Task: estimate the PBE result for tetragonal O₆Sr₂TiV (space group P4/mmm, #123) (biaxially strained by +1.6% in the (100) plane).
Answer: density of states within about 0.2 eV of the Fermi level 0.252 states/eV per atom, spin polarisation near the Fermi level 78.58 %, largest spin moment on one atom 0.836 μB, energy relative to the unstrained cell 6.257 meV/atom and mean in-plane stress, positive in tension 5.333 GPa